r²SCAN predicts that KCuHfSe3 [P21/m] has an E_f of -1.30 eV per atom.